Computed values

According to r2SCAN with half a core hole, an O atom (neighbours Ga at 1.84 Å (which has 4 O), Ga at 1.84 Å (4 O), In at 2.16 Å (6 O); 3.86 Å from the defect) at an O vacancy (charge 0; the missing O was bonded to 1 In and 2 Ga; nearest metals Ga at 1.4 Å, In at 1.9 Å, Ga at 2.2 Å, In at 3.6 Å and Ga at 3.7 Å) in amorphous indium-gallium oxide (1:1 In:Ga) (convolved with a 1 eV broadening function, energies calibrated on the observed peak of ZnO) (remark: not checked against measurements; a learned potential made the glass) has an O K-edge absorption cross section at the 1st of 4 peaks of 1.12 Mb, a maximum cross-section σ_max of O K-edge absorption peak 2 of 4 of 0.97 Mb, an O K-edge XANES intensity at the top of peak 3 of 4 (as a cross section) of 0.85 Mb and an O K-edge XAS intensity at the top of peak 4 of 4 (as a cross section) of 0.59 Mb.
At the optB88-vdW//rev-vdW-DF2 level, the reaction Hf(HF)NF2* → HfNF2* + HF* on Hf/N-terminated HfN(100) (remark: the same calculation in rev-vdW-DF2 missed its lab check; a reactant or product has no intact minimum) shows an activation energy (E_a) relative to the adsorbed reactant state of 0.54 eV.
According to r2SCAN+rVV10//rev-vdW-DF2, the reaction Cu(P(CH3)3)Cp(g) + 1/2 H2(g) → Cu(s) + CpH(g) + P(CH3)3(g) (remark: this method missed its lab check, putting depositions too far uphill) has a ΔE_elec of reaction of -0.31 eV, a free energy change of the reaction at 200 °C, 1 bar of each gas of -0.62 eV, a free energy change of the reaction at 300 °C, 1 bar of each gas of -0.68 eV and a free energy change of the reaction at 400 °C, 1 bar of each gas of -0.74 eV.
At the PBEsol on HSE06 geometries level, Cd_{Ga}–In_{Ga} in hexagonal gallium nitride (charge +1, spin 1, about C1 symmetry, nucleus: Ga with 4 N at 1.94 Å, 3.9 Å from the atom with the most spin) (remark: the isotropic part lacks core polarization) shows a Fermi contact term for ⁶⁹Ga of -21.4 MHz and a ⁶⁹Ga anisotropic hyperfine parameter b (A∥ = a + 2b) of 0.89 MHz.
At the transition-state theory with Eckart tunneling on PBE0-D3(BJ)//ωB97X-D3(BJ) level, the gas-phase ligand exchange SiHCl(CH3)2 + Al(CH3)3 → SiH(CH3)3 + Al(CH3)2Cl (remark: not checked against measurements) shows a log10 k at 100 °C (high-pressure limit, k in cm³ molecule⁻¹ s⁻¹) of -25.7, a log10 k at 200 °C (high-pressure limit, k in cm³ molecule⁻¹ s⁻¹) of -23.5, a log10 k at 300 °C (high-pressure limit, k in cm³ molecule⁻¹ s⁻¹) of -22.0 and a log10 k at 400 °C (high-pressure limit, k in cm³ molecule⁻¹ s⁻¹) of -20.9.
According to HSE06 hybrid DFT, an O vacancy with added Cl near the interface of SiO2 on Si3N4 (0.2 Å into the amorphous Si3N4 from interface 1) (remark: one site in one model) has a total spin magnetization in charge state 0 of 1 μB, a shortest bond length of the Cl atom, to Si, charge state 0 of 2.022 angstrom, an intrinsic atomic orbital (IAO) partial charge of Cl in charge state 0 of -0.25 e and a largest local magnetic moment by Hirshfeld analysis, on Si, charge state 0 of 0.51 μB.
At the r2SCAN meta-GGA level, CdS (cadmium sulfide) (space group F-43m) (stretched along [100], otherwise unconstrained) (remark: this method missed its lab check; in r2SCAN an instability sets in before the peak) shows an ideal tensile strength (first maximum of the true stress) of 24.3 GPa and an ideal strength normalized by Young's modulus of 0.916.
According to r2SCAN meta-GGA, Cd diffusion by exchange with a vacancy in Ta2C (tantalum hemicarbide) (space group P-3m1) (at a Ta lattice site with a paired Ta vacancy, rich limits bounded by the pure elements or by spontaneously forming vacancies, no competing compounds included) (remark: this method missed its lab check; diffusion in real samples may be far faster) has a Q with thermal equilibrium vacancies (Ta-rich limit) of 8.37 eV and a Q with thermal equilibrium vacancies (C-rich limit) of 7.27 eV.
At the HSE06 on r2SCAN geometries level, a Zn atom (bonded to 4 O; 3.60 Å from the defect) at interstitial H (charge -1; as H on metal; nearest metals Zn at 1.7 Å, In at 2.0 Å, Zn at 2.8 Å, In at 3.3 Å and Zn at 3.4 Å) in amorphous 1:1:4 indium-gallium-zinc oxide (remark: such values missed their lab check; a learned potential made the glass; usually not the lowest form at this charge) shows a nuclear quadrupole coupling constant C_Q of ⁶⁷Zn of 31.0 MHz.
At the r2SCAN meta-GGA level, an O atom (bonded to 4 In; 2.96 Å from the defect) at an O vacancy with one H 3.3 Å away (charge -1; as H on metal; the missing O was bonded to 3 In and 1 Zn; the metals nearest to the vacant site are In at 1.7 Å, In at 2.1 Å, In at 2.5 Å, In at 2.7 Å and Zn at 3.7 Å) in amorphous 3:1:2 indium-gallium-zinc oxide (remark: such values missed their lab check; a learned potential made the glass; it may ionize in a larger cell; metals trap two of the electrons, and in HSE06 such forms are almost never as stable as charge +1) shows a C_Q(¹⁷O) of 2.66 MHz and an electric field gradient asymmetry parameter of 0.49.
At the optB88-vdW//rev-vdW-DF2 level, CH3CH2CH2C on the (100) surface of iridium (remark: the same calculation in rev-vdW-DF2 missed its lab check) shows a formation energy referenced to gas-phase CH4 and H2 of 1.76 eV.
According to r2SCAN on HSE06 geometries, V_{Ge}–V_{O} in quartz-type germanium dioxide (charge +1, spin 1/2, about C1 symmetry, nucleus: O with 1 Ge at 1.77 Å, with the most spin) has an eQV_zz/h at the ¹⁷O nucleus of -14.2 MHz and an atomic spin population (Voronoi partitioning) of 0.938 electrons.
According to transition-state theory on r2SCAN+rVV10 with PBEsol's prefactor, a single Ti adatom at a B step (with a triangular microfacet) of Rh(111) (remark: this method missed its lab check on barriers; the slab's magnetism may be an artefact) has a hopping rate per path along the step edge, at its foot, at 25 °C of 3.4e+09 s⁻¹, a hopping rate per path along the step edge, at its foot, at 100 °C of 1.1e+10 s⁻¹ and a hopping rate per path along the step edge, at its foot, at 250 °C of 4.5e+10 s⁻¹.
At the r2SCAN on HSE06 geometries level, Ir_{i} in corundum (alumina) (charge +2, spin 1/2, about Ci symmetry, nucleus: O with 4 Al at 1.90 to 2.15 Å and 1 Ir at 2.03 Å, 2.03 Å from the atom with the most spin, mean of 4 alike) (remark: in a test radical the isotropic part was over 25% off the all-electron value) shows a ¹⁷O isotropic hyperfine coupling constant of -4.01 MHz and an anisotropic ¹⁷O hyperfine coupling constant b (A∥ = a + 2b) of -1.52 MHz.
According to HSE06 ΔSCF on r2SCAN+rVV10 geometries, a C atom (bonded to H, N and C; one of 2 alike) of intact adsorbed pyridine on aminated m-HfO2(001) surface with bridging NH2 and bridging OH coverages of 3.8 and 3.8 nm⁻², respectively (adsorbed at a surface density of 0.95 × 10¹⁴ per cm²) (remark: not checked against measurements; the surface is metastable, as it has a lower form; less sure, as electrons probably drifted into a level that the hole pulls down) has a shift in C 1s binding energy from C bonded to H, N and C in gaseous pyridine of -0.68 eV.
According to r2SCAN on r2SCAN+rVV10 geometries, a C atom (bonded to 3 H and Al) of intact adsorbed AlMe2Cl on bare W(110) surface (adsorbed at a surface density of 0.88 × 10¹⁴ per cm²) (remark: at best metastable, as a reacted form is lower) has a ground-state Bader charge of C of -0.77 e, a final-state Bader charge of C, including the core-hole charge of -1.36 e and a ΔN_Bader of the adsorbate (core-hole state minus ground state, overestimates charge transfer) of 0.68.